wurtzite-type AlN with calcium substituted on 16.7% and silicon on 16.7% of the cation sites, (0001) film, equibiaxial strain -1%, one SQS realization (Al32Ca8Si8N48), single polarization domain by PBEsol (remark: not checked against measurements; functionals disagree widely) → piezoelectric tensor component e33 0.99 C/m²